Computed values

## orthorhombic Ta4BC3 (space group Cmcm)
PBEsol, from the Fermi surface results
mean plasma frequency: 4.89 eV